Relaxed structures from a DFT study of Y on Al's site in GaAl3P4 (P-43m)

They can include metastable forms and reference structures, such as a clean host or a free molecule. Learned potentials proposed many of the starting structures, and made any amorphous part.

A periodic cell (Al17Ga6P24Y), relaxed in r2SCAN with forces of up to 0.13 eV/Å left:
48
Lattice="-5.4726 -5.4726 5.4726 -5.4726 5.4726 5.4726 -5.4726 0 -10.9453" pbc="T T T"
P -6.979 1.2 -6.701
Al -8.177 -2.753 -5.495
Ga -5.469 -0.063 -5.419
Al -8.248 2.718 -5.447
P -9.452 -4.261 -4.234
P -6.853 -1.407 -4.059
P -9.597 1.364 -4.081
P -4.09 1.352 -4.109
Y -10.953 -2.706 -2.724
Al -5.478 -2.736 -2.69
Al -2.737 -0.015 -2.738
Al -8.158 0.052 -2.727
Al -10.947 2.74 -2.735
P -6.855 -4.116 -1.363
P -4.105 -1.363 -1.355
P -12.3 1.366 -1.392
P -6.799 1.407 -1.365
P -9.575 4.094 -1.365
P -9.415 -1.208 -1.208
Al -8.163 -2.734 0.048
Ga -5.471 0.002 0.003
Ga -10.947 0.056 0.05
Al -8.206 2.736 -0.002
P -12.29 -1.404 1.348
P -6.822 -1.351 1.404
P -9.578 1.414 1.405
P -4.092 1.358 1.362
P -6.842 4.11 1.354
Al -10.919 -2.738 2.712
Al -13.643 -0.055 2.732
Al -2.779 -0.057 2.738
Al -8.208 0.02 2.735
Al -5.47 2.738 2.689
Al -5.499 -2.739 2.761
P -6.857 -4.121 4.106
P -4.131 -1.405 4.125
P -9.595 -1.35 4.066
P -6.843 1.416 4.067
P -4.095 4.067 4.061
Al -8.256 -2.734 5.422
Ga -5.475 0.054 5.42
Ga -5.478 5.414 5.421
Ga -10.949 0.001 5.467
Al -8.213 2.737 5.475
P -7.001 -1.212 6.68
P -9.62 1.406 6.836
P -6.844 4.094 6.838
Al -8.261 0.05 8.196

A periodic cell (Al17Ga6P24Y, charge +2), relaxed in r2SCAN with forces of up to 0.10 eV/Å left:
48
Lattice="-5.4726 -5.4726 5.4726 -5.4726 5.4726 5.4726 -5.4726 0 -10.9453" pbc="T T T"
P -9.545 4.056 -6.864
P -6.935 1.191 -6.686
Al -8.169 -2.741 -5.477
Ga -5.441 -0.085 -5.398
Al -8.208 2.719 -5.432
P -9.42 -4.282 -4.215
P -6.84 -1.42 -4.053
P -4.08 1.331 -4.092
P -9.582 1.357 -4.067
P -12.307 4.087 -4.099
Y -11.179 -2.704 -2.983
Al -8.186 -0.012 -2.705
Al -2.724 -0.032 -2.731
Al -5.458 2.671 -2.747
Al -10.942 2.751 -2.725
P -6.863 -4.12 -1.35
P -4.109 -1.371 -1.369
P -12.291 1.35 -1.381
P -6.822 1.361 -1.353
P -9.547 -1.34 -1.327
P -9.564 4.071 -1.349
Al -8.226 -2.75 0.009
Ga -10.929 -0.001 0.022
Ga -5.476 -0.027 0.001
Al -8.191 2.718 0.005
P -12.27 -1.408 1.377
P -6.86 -1.365 1.364
P -4.087 1.341 1.376
P -9.585 1.385 1.371
P -6.833 4.092 1.369
Al -5.531 -2.721 2.739
Al -8.207 0.016 2.707
Al -5.449 2.741 2.692
Al -13.629 -0.071 2.768
Al -2.757 -0.062 2.752
Al -10.943 2.699 2.777
P -6.829 -4.132 4.112
P -4.131 -1.417 4.119
P -9.611 -1.318 4.062
P -6.868 1.426 4.052
Al -8.293 -2.806 5.381
Ga -5.412 0.086 5.39
Ga -5.46 5.408 5.449
Ga -10.969 0.004 5.475
Al -8.212 2.754 5.475
P -7.203 -1.004 6.479
P -9.643 1.43 6.81
Al -8.318 0.11 8.244

A periodic cell (Al17Ga6P24Y, charge -2), relaxed in r2SCAN with forces of up to 0.13 eV/Å left:
48
Lattice="-5.4726 -5.4726 5.4726 -5.4726 5.4726 5.4726 -5.4726 0 -10.9453" pbc="T T T"
P -7.009 1.194 -6.698
Al -8.171 -2.757 -5.486
Al -8.26 2.717 -5.46
Ga -5.458 -0.058 -5.439
P -9.428 -4.229 -4.189
P -6.843 -1.401 -4.069
P -9.598 1.373 -4.075
Y -11.003 -2.702 -2.72
Al -5.477 -2.74 -2.699
Al -2.737 -0.019 -2.737
Al -8.144 0.055 -2.737
Al -10.956 2.735 -2.739
P -4.1 -1.371 -1.358
P -12.298 1.369 -1.39
P -6.793 1.411 -1.367
P -9.566 4.094 -1.384
P -9.378 -1.238 -1.246
Al -8.151 -2.734 0.048
Ga -10.933 0.012 0.008
Ga -5.476 -0.012 0.001
Al -8.207 2.742 -0.013
P -12.288 -1.42 1.328
P -9.555 -4.12 1.362
P -1.376 -1.366 1.372
P -6.824 -1.347 1.416
P -9.582 1.399 1.382
P -4.096 1.358 1.358
P -6.849 4.101 1.36
Al -10.919 -2.732 2.709
Al -13.615 -0.066 2.732
Al -2.795 -0.057 2.736
Al -8.214 0.023 2.733
Al -5.463 2.737 2.704
Al -5.502 -2.738 2.769
P -6.863 -4.122 4.111
P -9.598 -1.35 4.059
P -4.132 -1.415 4.134
P -12.317 1.349 4.115
P -6.845 1.41 4.075
Al -8.255 -2.739 5.426
Ga -5.472 0.048 5.442
Ga -10.941 -0.016 5.474
Al -8.206 2.737 5.489
Ga -5.467 5.457 5.461
P -7.04 -1.196 6.683
P -9.633 1.421 6.835
Al -8.27 0.077 8.2
P -9.573 -1.381 9.542

A periodic cell (Al17Ga6P24Y, charge -2, atomic moments summing to 0.5 μB), relaxed in r2SCAN with forces of up to 0.15 eV/Å left:
48
Lattice="-5.4726 -5.4726 5.4726 -5.4726 5.4726 5.4726 -5.4726 0 -10.9453" pbc="T T T"
P -7.016 1.169 -6.667
Al -8.183 -2.758 -5.497
Al -8.266 2.717 -5.451
Ga -5.468 -0.084 -5.42
P -9.475 -4.228 -4.229
P -6.861 -1.427 -4.056
P -4.105 1.347 -4.112
P -9.61 1.358 -4.08
Al -5.479 -2.755 -2.694
Y -11.036 -2.73 -2.711
Al -8.184 0.027 -2.736
Al -2.743 -0.019 -2.746
Al -10.959 2.726 -2.738
P -4.105 -1.372 -1.365
P -12.309 1.356 -1.396
P -6.814 1.392 -1.379
P -9.581 4.089 -1.381
P -9.434 -1.249 -1.232
Al -8.174 -2.746 0.041
Ga -10.947 0.033 0.028
Ga -5.478 -0.007 -0.009
Al -8.213 2.728 -0.018
P -12.316 -1.403 1.338
P -4.095 1.355 1.348
P -6.852 4.108 1.342
P -6.829 -1.357 1.397
P -9.582 1.403 1.389
Al -10.944 -2.739 2.699
Al -5.506 -2.748 2.745
Al -2.782 -0.063 2.724
Al -13.665 -0.042 2.721
Al -8.211 0.016 2.726
Al -5.481 2.733 2.675
P -9.61 -1.354 4.045
P -4.096 4.061 4.045
P -6.863 -4.128 4.093
P -4.128 -1.42 4.105
P -12.336 1.349 4.108
P -6.846 1.41 4.056
Al -8.267 -2.742 5.397
Ga -5.465 0.039 5.408
Ga -5.473 5.416 5.418
Ga -10.947 -0.004 5.459
Al -8.209 2.732 5.469
P -7.011 -1.219 6.641
P -9.618 1.399 6.828
P -6.844 4.095 6.831
Al -8.248 0.032 8.18

A periodic cell (Al17Ga6P24Y, charge -1, atomic moments summing to 0.2 μB), relaxed in r2SCAN with forces of up to 0.12 eV/Å left:
48
Lattice="-5.4726 -5.4726 5.4726 -5.4726 5.4726 5.4726 -5.4726 0 -10.9453" pbc="T T T"
P -6.995 1.201 -6.706
Al -8.172 -2.754 -5.49
Al -8.254 2.718 -5.455
Ga -5.469 -0.057 -5.43
P -9.436 -4.252 -4.22
P -6.851 -1.401 -4.062
P -9.597 1.369 -4.079
P -4.088 1.352 -4.109
Y -10.964 -2.707 -2.724
Al -5.481 -2.737 -2.693
Al -2.737 -0.015 -2.737
Al -8.155 0.055 -2.73
Al -10.948 2.738 -2.737
P -4.103 -1.367 -1.357
P -12.298 1.368 -1.393
P -6.797 1.412 -1.366
P -9.572 4.097 -1.373
P -9.399 -1.216 -1.222
Al -8.16 -2.733 0.05
Ga -10.944 0.037 0.033
Ga -5.475 -0.002 0.001
Al -8.209 2.739 -0.007
P -12.29 -1.414 1.339
P -1.374 -1.374 1.371
P -6.824 -1.348 1.411
P -9.582 1.409 1.396
P -4.093 1.357 1.358
P -6.845 4.106 1.357
Al -10.918 -2.735 2.712
Al -13.631 -0.061 2.731
Al -2.788 -0.06 2.738
Al -8.21 0.025 2.735
Al -5.466 2.735 2.694
Al -5.5 -2.738 2.762
P -6.86 -4.12 4.107
P -4.13 -1.413 4.13
P -9.596 -1.347 4.061
P -12.326 1.354 4.114
P -6.84 1.411 4.073
P -4.097 4.077 4.063
Al -8.257 -2.735 5.421
Ga -5.473 0.043 5.435
Ga -5.474 5.429 5.438
Ga -10.945 -0.004 5.471
Al -8.209 2.737 5.48
P -7.018 -1.212 6.685
P -9.623 1.413 6.837
Al -8.262 0.058 8.197

A periodic cell (Al17Ga6P24Y, charge +1, atomic moments summing to 0.6 μB), relaxed in r2SCAN with forces of up to 0.12 eV/Å left:
48
Lattice="-5.4726 -5.4726 5.4726 -5.4726 5.4726 5.4726 -5.4726 0 -10.9453" pbc="T T T"
P -9.571 -1.402 -6.837
P -6.924 1.262 -6.76
Al -8.185 -2.779 -5.491
Ga -5.468 -0.051 -5.462
Al -8.252 2.692 -5.461
P -9.515 -4.194 -4.177
P -6.839 -1.41 -4.093
P -9.603 1.331 -4.084
P -4.106 1.333 -4.1
Al -8.12 0.05 -2.759
Al -5.482 -2.738 -2.692
Y -10.933 -2.459 -2.693
Al -2.737 -0.031 -2.739
Al -10.952 2.723 -2.738
P -4.105 -1.376 -1.361
P -12.304 1.331 -1.397
P -6.795 1.395 -1.351
P -9.581 4.078 -1.377
P -9.276 -1.132 -1.074
Ga -5.465 -0.018 0.009
Al -8.209 2.738 -0.012
Al -8.123 -2.796 0.098
Ga -10.975 0.052 0.08
P -12.331 -1.402 1.352
P -6.805 -1.352 1.427
P -9.569 1.412 1.403
P -4.098 1.35 1.363
P -6.842 4.097 1.357
Al -10.939 -2.74 2.697
Al -13.683 -0.034 2.732
Al -8.212 0.01 2.74
Al -2.747 -0.038 2.729
Al -5.467 2.734 2.695
Al -5.484 -2.751 2.769
P -9.615 -1.364 4.047
P -6.85 -4.138 4.096
P -12.325 1.345 4.106
P -6.85 1.405 4.072
P -4.111 4.071 4.088
Al -8.283 -2.783 5.383
Ga -5.462 0.03 5.397
Ga -10.95 -0.02 5.459
Al -8.211 2.732 5.48
Ga -5.484 5.431 5.457
P -7.084 -1.194 6.597
P -9.625 1.394 6.822
P -6.843 4.08 6.842
Al -8.292 0.034 8.201

A periodic cell (Al17Ga6P24Y, charge +1, atomic moments summing to 0.6 μB), relaxed in r2SCAN with forces of up to 0.14 eV/Å left:
48
Lattice="-5.4726 -5.4726 5.4726 -5.4726 5.4726 5.4726 -5.4726 0 -10.9453" pbc="T T T"
P -6.923 1.254 -6.783
Al -8.178 -2.732 -5.55
Ga -5.496 -0.048 -5.453
Al -8.231 2.719 -5.498
P -9.4 -4.359 -4.36
P -6.879 -1.401 -4.084
P -4.117 1.342 -4.113
P -9.592 1.368 -4.122
Al -8.147 0.094 -2.763
Al -10.942 2.745 -2.771
Y -10.677 -2.719 -2.714
Al -5.498 -2.721 -2.7
Al -2.751 -0.022 -2.747
P -6.872 -4.116 -1.376
P -4.119 -1.367 -1.368
P -12.299 1.359 -1.421
P -6.805 1.412 -1.355
P -9.592 4.089 -1.378
P -9.333 -1.082 -1.091
Ga -5.471 -0.005 -0.004
Al -8.221 2.745 -0.004
Al -8.154 -2.768 0.079
Ga -10.994 0.091 0.078
P -12.292 -1.418 1.341
P -4.1 1.351 1.342
P -6.822 -1.344 1.407
P -9.584 1.428 1.416
P -6.851 4.102 1.356
Al -5.482 -2.763 2.742
Al -10.912 -2.736 2.725
Al -13.645 -0.079 2.732
Al -8.226 0.013 2.742
Al -2.764 -0.034 2.71
Al -5.485 2.704 2.679
P -4.104 4.044 4.023
P -6.866 -4.121 4.081
P -9.585 -1.362 4.089
P -4.13 -1.383 4.088
P -6.858 1.393 4.075
Al -8.23 -2.744 5.443
Ga -5.494 0.028 5.422
Ga -5.521 5.375 5.358
Ga -10.958 -0.015 5.466
Al -8.231 2.729 5.46
P -6.917 -1.297 6.743
P -9.605 1.375 6.822
P -6.854 4.085 6.816
Al -8.242 0.007 8.173

A periodic cell (Al35Ga12P48Y), relaxed in r2SCAN:
96
Lattice="5.4726 10.9453 5.4726 5.4726 5.4726 -10.9453 -5.4726 10.9453 -5.4726" pbc="T T T"
Al 0.001 13.681 -13.683
P 1.367 15.055 -12.315
P 4.095 17.787 -12.318
Al 2.734 13.686 -10.948
Ga -0.008 16.368 -10.892
Al 2.777 19.164 -10.904
P 3.961 9.722 -9.723
P 1.35 12.339 -9.592
P 4.104 15.047 -9.578
P 1.371 17.786 -9.576
P 6.838 17.78 -9.57
P 4.128 20.529 -9.552
P -1.385 15.018 -9.543
Y 5.48 8.183 -8.198
Al 2.695 10.982 -8.22
Al 0.007 13.68 -8.214
Al 5.471 13.676 -8.21
Al 2.736 16.41 -8.209
Al 5.472 19.148 -8.21
Al 2.736 21.885 -8.199
P -1.334 12.305 -6.878
P 4.105 17.78 -6.85
P 6.818 20.52 -6.867
P 1.373 9.572 -6.844
P 4.097 12.314 -6.842
P 1.368 15.045 -6.846
P 6.838 15.044 -6.844
P 1.365 20.514 -6.842
P 4.101 23.264 -6.845
P 3.931 6.676 -6.683
P 6.993 9.741 -6.687
Ga -0.009 5.473 -5.462
Ga 0.004 10.943 -5.477
Al -2.689 13.669 -5.523
Al 2.733 13.68 -5.473
Al 8.209 13.683 -5.471
Ga 0.003 16.413 -5.479
Ga 5.469 16.411 -5.471
Al 2.741 19.145 -5.482
Al 8.17 19.158 -5.512
Ga 5.47 21.887 -5.478
Al 2.685 8.196 -5.422
Ga 5.474 10.999 -5.418
P -3.944 12.15 -4.271
P 1.339 6.83 -4.064
P -1.335 9.546 -4.121
P 4.1 9.575 -4.105
P 1.371 12.311 -4.101
P 6.848 12.349 -4.061
P -1.372 15.048 -4.109
P 4.099 15.042 -4.102
P 9.577 15.05 -4.107
P 1.377 17.776 -4.118
P 6.845 17.78 -4.106
P 4.109 20.51 -4.112
Al 0.022 19.148 -2.761
Al 2.731 5.463 -2.73
Al -0.005 8.207 -2.731
Al 5.469 8.204 -2.738
Al -2.689 10.894 -2.75
Al 2.727 10.931 -2.733
Al -0.004 13.676 -2.74
Al 5.445 13.676 -2.715
Al 2.734 16.409 -2.739
Al 8.154 16.357 -2.728
Al -2.689 16.461 -2.73
Al 5.477 19.147 -2.739
Al 2.75 21.886 -2.75
P 1.364 4.098 -1.366
P 4.099 6.84 -1.372
P -1.391 6.866 -1.397
P 1.361 9.57 -1.367
P 4.082 12.303 -1.368
P 1.366 15.041 -1.374
P -1.335 17.822 -1.37
P 4.103 17.781 -1.378
P 1.392 20.491 -1.412
P 6.798 15.017 -1.348
Ga 0.004 21.833 -0.061
Ga -0.005 5.519 -0.048
Al 2.736 8.208 -0.002
Ga -0.002 10.945 -0.001
Ga 5.469 10.942 -0.004
Al 2.726 13.673 0.003
Al 8.202 13.67 0.005
Ga 0.005 16.417 -0.003
Al 2.743 19.143 -0.006
P 1.372 6.841 1.367
P 4.109 9.569 1.364
P 6.837 12.306 1.371
P 4.098 15.037 1.369
P 1.37 17.789 1.368
Al 2.737 10.931 2.732
Al 5.47 13.674 2.736
Al 2.73 16.408 2.728
P 4.096 12.308 4.097

A periodic cell (Al17Ga6P24Y, charge +1, net moment 1 μB), relaxed in HSE06:
48
Lattice="-5.4726 -5.4726 5.4726 -5.4726 5.4726 5.4726 -5.4726 0 -10.9453" pbc="T T T"
P -6.944 1.247 -6.762
Al -8.205 -2.772 -5.503
Ga -5.482 -0.057 -5.462
Al -8.262 2.701 -5.476
P -9.516 -4.211 -4.195
P -6.853 -1.418 -4.094
P -9.615 1.346 -4.097
P -4.116 1.335 -4.107
Al -8.113 0.085 -2.797
Al -5.489 -2.73 -2.692
Al -2.74 -0.027 -2.742
Al -10.959 2.731 -2.745
Y -10.835 -2.536 -2.596
P -4.107 -1.374 -1.366
P -12.322 1.348 -1.409
P -6.798 1.403 -1.357
P -9.586 4.082 -1.383
P -9.228 -1.045 -1.026
Ga -5.457 -0.006 0.002
Al -8.215 2.744 -0.014
Al -8.119 -2.812 0.095
Ga -11.017 0.082 0.085
P -12.326 -1.415 1.346
P -6.814 -1.345 1.41
P -9.573 1.414 1.403
P -4.101 1.358 1.359
P -6.849 4.096 1.353
Al -10.923 -2.728 2.705
Al -13.682 -0.044 2.718
Al -8.217 0.009 2.742
Al -2.767 -0.045 2.719
Al -5.479 2.729 2.697
Al -5.486 -2.759 2.757
P -6.861 -4.129 4.091
P -9.594 -1.369 4.069
P -4.12 -1.399 4.103
P -12.33 1.34 4.091
P -6.854 1.399 4.072
P -4.113 4.073 4.07
Al -8.25 -2.76 5.42
Ga -5.491 0.02 5.407
Ga -5.496 5.423 5.434
Ga -10.952 -0.021 5.461
Al -8.219 2.728 5.472
P -6.984 -1.267 6.695
P -9.62 1.386 6.821
P -6.853 4.082 6.834
Al -8.274 0.017 8.175

A periodic cell (Al17Ga6P24Y), relaxed in HSE06:
48
Lattice="-5.4726 -5.4726 5.4726 -5.4726 5.4726 5.4726 -5.4726 0 -10.9453" pbc="T T T"
P -6.991 1.192 -6.693
Al -8.171 -2.754 -5.497
Ga -5.471 -0.065 -5.42
Al -8.253 2.715 -5.445
P -9.438 -4.272 -4.245
P -6.853 -1.406 -4.055
P -9.598 1.363 -4.077
P -4.092 1.352 -4.106
Y -10.952 -2.711 -2.728
Al -5.478 -2.737 -2.69
Al -2.737 -0.014 -2.738
Al -8.157 0.054 -2.722
Al -10.95 2.737 -2.735
P -6.857 -4.112 -1.361
P -4.104 -1.365 -1.359
P -12.299 1.363 -1.391
P -6.798 1.41 -1.365
P -9.575 4.093 -1.372
P -9.405 -1.205 -1.201
Ga -5.469 0.001 0.003
Al -8.205 2.74 -0.004
Al -8.162 -2.732 0.055
Ga -10.94 0.056 0.053
P -12.293 -1.405 1.345
P -6.823 -1.351 1.408
P -9.573 1.418 1.405
P -4.091 1.361 1.362
P -6.841 4.108 1.356
Al -10.922 -2.735 2.711
Al -13.639 -0.056 2.731
Al -2.785 -0.059 2.741
Al -8.211 0.02 2.736
Al -5.469 2.738 2.692
Al -5.499 -2.738 2.76
P -6.857 -4.12 4.105
P -9.596 -1.352 4.064
P -4.131 -1.408 4.126
P -6.847 1.417 4.065
P -4.091 4.068 4.057
Al -8.257 -2.732 5.418
Ga -5.478 0.056 5.418
Ga -5.477 5.411 5.419
Ga -10.95 0.001 5.466
Al -8.213 2.74 5.475
P -7.01 -1.206 6.672
P -9.62 1.408 6.835
P -6.846 4.095 6.843
Al -8.261 0.054 8.192

A periodic cell (Al17Ga6P24Y, charge -1, net moment 1 μB), relaxed in HSE06:
48
Lattice="-5.4726 -5.4726 5.4726 -5.4726 5.4726 5.4726 -5.4726 0 -10.9453" pbc="T T T"
P -7.006 1.193 -6.693
Al -8.17 -2.751 -5.494
Al -8.257 2.719 -5.45
Ga -5.47 -0.063 -5.429
P -9.422 -4.261 -4.232
P -6.849 -1.405 -4.059
P -9.598 1.366 -4.077
P -4.092 1.353 -4.108
Y -10.967 -2.717 -2.729
Al -5.475 -2.737 -2.693
Al -2.737 -0.011 -2.738
Al -8.156 0.051 -2.728
Al -10.952 2.735 -2.738
P -6.854 -4.112 -1.361
P -4.101 -1.364 -1.359
P -12.297 1.366 -1.39
P -6.799 1.41 -1.368
P -9.572 4.092 -1.375
P -9.39 -1.218 -1.214
Ga -10.937 0.036 0.035
Ga -5.472 0.002 0.002
Al -8.204 2.742 -0.007
Al -8.156 -2.733 0.057
P -12.291 -1.412 1.34
P -1.377 -1.375 1.371
P -6.822 -1.346 1.412
P -9.576 1.412 1.395
P -4.092 1.361 1.362
P -6.843 4.108 1.359
Al -10.921 -2.733 2.712
Al -13.63 -0.062 2.733
Al -2.788 -0.06 2.74
Al -8.211 0.025 2.735
Al -5.467 2.737 2.696
Al -5.5 -2.739 2.761
P -6.859 -4.12 4.107
P -4.133 -1.411 4.128
P -9.597 -1.348 4.062
P -6.844 1.414 4.07
P -4.095 4.077 4.061
Al -8.259 -2.736 5.419
Ga -5.479 0.047 5.432
Ga -5.472 5.427 5.437
Ga -10.948 0 5.468
Al -8.211 2.737 5.479
P -7.028 -1.204 6.676
P -9.623 1.412 6.836
Al -8.262 0.062 8.196

A periodic cell (Al17Ga6P24Y, charge +2), relaxed in HSE06 with forces of up to 0.19 eV/Å left:
48
Lattice="-5.4726 -5.4726 5.4726 -5.4726 5.4726 5.4726 -5.4726 0 -10.9453" pbc="T T T"
Al -8.223 -0.055 -8.189
P -9.551 4.045 -6.86
P -6.916 1.219 -6.712
Al -8.173 -2.746 -5.475
Ga -5.454 -0.076 -5.399
Al -8.201 2.716 -5.433
P -9.425 -4.277 -4.201
P -4.079 1.34 -4.103
P -9.579 1.359 -4.062
P -12.3 4.092 -4.09
P -6.85 -1.421 -4.049
Y -11.164 -2.688 -2.991
Al -8.19 -0.013 -2.696
Al -2.737 -0.031 -2.735
Al -5.443 2.671 -2.737
Al -10.938 2.751 -2.719
P -6.865 -4.121 -1.352
P -4.106 -1.378 -1.367
P -12.289 1.346 -1.383
P -6.825 1.37 -1.355
P -9.569 4.085 -1.352
P -9.559 -1.356 -1.341
Al -8.223 -2.742 0.003
Ga -10.918 -0.001 0.018
Ga -5.481 -0.03 -0.005
Al -8.204 2.719 -0.001
P -12.251 -1.415 1.376
P -6.852 -1.375 1.365
P -4.093 1.332 1.379
P -9.585 1.388 1.381
P -6.848 4.081 1.375
Al -5.529 -2.73 2.742
Al -8.197 0.013 2.702
Al -5.454 2.734 2.691
Al -13.621 -0.077 2.762
Al -10.947 2.704 2.779
P -6.836 -4.139 4.105
P -4.124 -1.423 4.111
P -9.6 -1.305 4.071
P -6.874 1.425 4.06
Al -8.295 -2.818 5.385
Ga -5.403 0.085 5.388
Ga -5.461 5.413 5.45
Ga -10.979 -0.002 5.483
Al -8.208 2.759 5.486
P -7.219 -0.991 6.469
P -9.643 1.427 6.806
Al -8.33 0.11 8.252

A periodic cell (Al17Ga6P24Y, charge -2), relaxed in HSE06:
48
Lattice="-5.4726 -5.4726 5.4726 -5.4726 5.4726 5.4726 -5.4726 0 -10.9453" pbc="T T T"
P -7.018 1.185 -6.683
Al -8.168 -2.754 -5.49
Al -8.265 2.717 -5.458
Ga -5.459 -0.067 -5.436
P -9.414 -4.242 -4.205
P -6.843 -1.404 -4.064
P -9.598 1.369 -4.072
P -4.086 1.353 -4.109
Y -11.011 -2.714 -2.73
Al -5.473 -2.739 -2.699
Al -8.149 0.046 -2.732
Al -2.736 -0.015 -2.739
Al -10.959 2.731 -2.741
P -4.097 -1.37 -1.36
P -12.298 1.366 -1.389
P -6.795 1.409 -1.372
P -9.567 4.089 -1.385
P -9.379 -1.239 -1.234
Ga -10.932 0.011 0.016
Ga -5.474 -0.008 -0.001
Al -8.203 2.745 -0.014
Al -8.148 -2.731 0.055
P -12.292 -1.422 1.332
P -1.378 -1.366 1.376
P -6.821 -1.346 1.417
P -9.578 1.402 1.382
P -4.096 1.36 1.36
P -6.846 4.103 1.36
Al -10.92 -2.728 2.71
Al -13.615 -0.068 2.733
Al -2.794 -0.055 2.74
Al -8.215 0.023 2.732
Al -5.462 2.737 2.704
Al -5.501 -2.739 2.766
P -6.864 -4.117 4.11
P -9.597 -1.351 4.06
P -4.133 -1.414 4.132
P -12.318 1.355 4.114
P -6.848 1.415 4.07
Al -8.256 -2.738 5.428
Ga -5.477 0.056 5.436
Ga -10.942 -0.011 5.471
Al -8.205 2.737 5.489
Ga -5.469 5.456 5.458
P -7.045 -1.186 6.672
P -9.629 1.421 6.835
Al -8.268 0.079 8.196
P -9.57 -1.38 9.54

A periodic cell (Al17Ga6P24Y, charge +1, net moment 1 μB), relaxed in DD-RSH-CAM:
48
Lattice="-5.4726 -5.4726 5.4726 -5.4726 5.4726 5.4726 -5.4726 0 -10.9453" pbc="T T T"
P -6.941 1.257 -6.769
Al -8.203 -2.773 -5.501
Ga -5.479 -0.055 -5.465
Al -8.263 2.698 -5.476
P -9.516 -4.2 -4.183
P -6.854 -1.421 -4.093
P -9.611 1.347 -4.093
P -4.111 1.338 -4.104
Al -8.112 0.08 -2.796
Al -5.487 -2.731 -2.693
Al -2.739 -0.028 -2.742
Al -10.958 2.729 -2.744
Y -10.845 -2.513 -2.602
P -4.102 -1.379 -1.369
P -12.325 1.348 -1.413
P -6.8 1.405 -1.361
P -9.581 4.077 -1.386
P -9.221 -1.053 -1.026
Ga -5.458 -0.009 0.003
Al -8.214 2.741 -0.015
Al -8.116 -2.813 0.097
Ga -11.018 0.079 0.085
P -12.333 -1.419 1.351
P -6.815 -1.351 1.417
P -9.569 1.415 1.405
P -4.098 1.36 1.364
P -6.853 4.092 1.355
Al -10.925 -2.729 2.703
Al -13.684 -0.042 2.72
Al -8.216 0.008 2.741
Al -2.764 -0.043 2.72
Al -5.479 2.73 2.697
Al -5.484 -2.759 2.76
P -6.864 -4.127 4.088
P -9.593 -1.372 4.062
P -4.112 -1.403 4.1
P -12.332 1.343 4.087
P -6.858 1.403 4.068
P -4.112 4.07 4.07
Al -8.257 -2.765 5.414
Ga -5.489 0.02 5.405
Ga -5.496 5.427 5.439
Ga -10.951 -0.021 5.46
Al -8.218 2.728 5.473
P -7.001 -1.265 6.687
P -9.617 1.39 6.824
P -6.855 4.078 6.839
Al -8.279 0.017 8.177

A periodic cell (Al17Ga6P24Y), relaxed in DD-RSH-CAM with forces of up to 0.10 eV/Å left:
48
Lattice="-5.4726 -5.4726 5.4726 -5.4726 5.4726 5.4726 -5.4726 0 -10.9453" pbc="T T T"
P -6.996 1.195 -6.696
Al -8.169 -2.754 -5.497
Ga -5.47 -0.064 -5.421
Al -8.255 2.715 -5.445
P -9.433 -4.268 -4.242
P -6.855 -1.408 -4.053
P -9.596 1.365 -4.073
P -4.089 1.355 -4.104
Y -10.952 -2.711 -2.728
Al -5.478 -2.737 -2.69
Al -2.737 -0.014 -2.738
Al -8.155 0.055 -2.722
Al -10.95 2.737 -2.735
P -6.859 -4.11 -1.363
P -4.101 -1.367 -1.361
P -12.301 1.365 -1.395
P -6.799 1.413 -1.367
P -9.572 4.092 -1.375
P -9.4 -1.208 -1.203
Ga -5.47 0 0.003
Al -8.206 2.74 -0.004
Al -8.16 -2.732 0.056
Ga -10.941 0.055 0.052
P -12.295 -1.41 1.346
P -6.825 -1.353 1.412
P -9.571 1.42 1.407
P -4.089 1.363 1.364
P -6.844 4.105 1.359
Al -10.922 -2.735 2.71
Al -13.637 -0.056 2.731
Al -2.787 -0.06 2.741
Al -8.211 0.021 2.736
Al -5.469 2.738 2.692
Al -5.499 -2.738 2.76
P -6.86 -4.118 4.102
P -9.594 -1.355 4.061
P -4.129 -1.412 4.125
P -6.849 1.419 4.064
P -4.089 4.067 4.055
Al -8.259 -2.733 5.418
Ga -5.478 0.055 5.419
Ga -5.477 5.412 5.42
Ga -10.95 0 5.466
Al -8.213 2.74 5.475
P -7.015 -1.209 6.674
P -9.618 1.412 6.838
P -6.848 4.093 6.845
Al -8.263 0.055 8.191

A periodic cell (Al17Ga6P24Y, charge -1, net moment 1 μB), relaxed in DD-RSH-CAM with forces of up to 0.11 eV/Å left:
48
Lattice="-5.4726 -5.4726 5.4726 -5.4726 5.4726 5.4726 -5.4726 0 -10.9453" pbc="T T T"
P -7.012 1.195 -6.695
Al -8.167 -2.75 -5.494
Ga -5.47 -0.063 -5.43
Al -8.259 2.721 -5.45
P -9.416 -4.258 -4.229
P -6.85 -1.406 -4.057
P -9.596 1.368 -4.073
P -4.09 1.356 -4.106
Y -10.968 -2.717 -2.729
Al -5.474 -2.737 -2.693
Al -2.737 -0.01 -2.739
Al -8.154 0.051 -2.728
Al -10.952 2.737 -2.738
P -6.857 -4.109 -1.365
P -4.098 -1.366 -1.361
P -12.299 1.367 -1.394
P -6.801 1.414 -1.371
P -9.57 4.09 -1.378
P -9.385 -1.222 -1.216
Ga -10.937 0.033 0.032
Ga -5.472 0.003 0.002
Al -8.204 2.742 -0.006
Al -8.153 -2.734 0.059
P -12.293 -1.416 1.342
P -1.38 -1.377 1.373
P -6.824 -1.347 1.415
P -9.575 1.413 1.396
P -4.09 1.363 1.365
P -6.846 4.106 1.361
Al -10.92 -2.732 2.713
Al -13.628 -0.064 2.733
Al -2.79 -0.061 2.74
Al -8.211 0.028 2.735
Al -5.468 2.736 2.697
Al -5.502 -2.739 2.761
P -6.861 -4.118 4.105
P -4.132 -1.416 4.126
P -9.594 -1.349 4.059
P -6.845 1.415 4.069
P -4.094 4.076 4.059
Al -8.262 -2.738 5.418
Ga -5.478 0.045 5.434
Ga -5.472 5.428 5.438
Ga -10.948 0.002 5.467
Al -8.211 2.736 5.479
P -7.034 -1.208 6.678
P -9.621 1.416 6.839
Al -8.264 0.062 8.196
